Calculated properties

Al2 Hf1 Ti2 Zn2 (No. 10) was studied in r²SCAN+SOC, where its mean density of states in a window of roughly ±0.4 eV centred on EF equals 0.673 states/eV per atom.
Within r2SCAN, Al1 Ge3 Ni4 Y2 (No. 115) (uniaxially strained by -3% along [100]) is found to have a volume per atom of 15.6 Å3/atom.
N2 Na1 V1 (No. 227) was studied in PBEsol, where its calculated E_gap equals 0.57 eV.
Ba3ZnAs2O (P4/mmm) was studied in r2SCAN, where its onset of the high-absorption region (α ≥ 10/μm) equals 1.958 eV, its reflectance (589 nm) equals 23.95 %, its real refractive index (589 nm) equals 2.800, its imaginary refractive index (589 nm) equals 0.534, its real refractive index (193 nm) equals 1.460 and its imaginary refractive index (193 nm) equals 1.669.
Bi1 Hf2 Ti1 (No. 63) was studied in PBEsol, where its formation energy from the elements equals -0.12 eV/atom.
C1 Cr1 Ga1 V1 (No. 164) was studied in HSE06 (remark: doubtful: it includes the strain energy of another functional's geometry), where its formation energy from the elements equals -0.14 eV/atom.
Within HSE06+D3(BJ), C1 F1 I3 (No. 62) (remark: doubtful: it includes the strain energy of another functional's geometry) is found to have a formation energy from the elements of -0.30 eV/atom.
Within r²SCAN+D3(BJ), Hf2 S2 Se4 Sn1 (No. 156) (under 2 GPa pressure) is found to have a volume per atom of 23.1 Å3/atom.
Y2FeO4 (I4/mmm) (at 6 GPa) was studied in PBEsol, where its mean density of states in a window of roughly ±0.2 eV centred on EF equals 0.267 states/eV per atom, its near-EF spin polarization equals -66.50 % and its maximum atom-resolved spin moment equals 2.232 μ_B.
Within PET-OMAD-S (machine-learned potential), C3 Si7 (No. 8) is found to have a formation energy from the elements of 0.23 eV/atom.
Within MS1, Cu1 Ni1 Pd4 Sn2 (No. 47) is found to have a mean density of states in a window of roughly ±0.2 eV centred on EF of 0.376 states/eV per atom.
Within SevenNet-0 (machine-learned potential), Ir4 Mn1 Sc1 (No. 216) (remark: not the ground state) is found to have a polycrystalline P-wave velocity of 4.539 km s⁻¹, a S-wave velocity of the polycrystalline material of 1.920 km s⁻¹ and a θD^el of 252.8 K.
Within rVV10, C10H8N2S (No. 2) (under 4.5 GPa pressure) (remark: without LO-TO splitting) is found to have a highest phonon wavenumber at q = 0 (without LO–TO splitting) of 3192 cm⁻¹.
Within PBEsol+SOC, Ba1 Ir1 Pb1 (No. 129) (under 2 GPa pressure) is found to have a mean density of states in a window of roughly ±0.2 eV centred on EF of 0.776 states/eV per atom.
Within LDA, Ir2TiGa (Fm-3m) is found to have a mean density of states in a window of roughly ±0.2 eV centred on EF of 1.346 states/eV per atom and a mean Fermi velocity ⟨vF⟩ of 1.876 10⁵ m/s.
Al3 Fe4 Mn1 (No. 123) was studied in HISS (remark: doubtful: it relaxed to a cell whose proportions differ from the given one's by over 8%), where its volume per atom equals 14.0 Å3/atom.